formula & space group & case & method & result \\
\hline
SrHfP$_2$O$_8$ & C2/m & neutral oxygen vacancy (site 1 of 3), 36-atom cell & HSE06 & calculated largest energy gap near the Fermi level 5.124 eV; calculated energy separation between the highest filled and lowest empty states 5.124 eV \\
ordered Ta$_{2.5}$Nb$_{0.5}$Rh & P-4m2 & tungsten incorporated on the niobium sublattice, 1 in 4 & PBEsol & substitution energy 0.44 eV \\